Simulation summary

Mg segregated at the Σ9 (114)[1-10] symmetric tilt grain boundary in fcc Cu, 1 solute atom per 1.08 nm² by DFT-r2SCAN (remark: not checked against measurements) → free-surface segregation energy from a substitutional site in bulk Cu (negative if bound) (solute at its most stable site on either fracture surface) -0.79 eV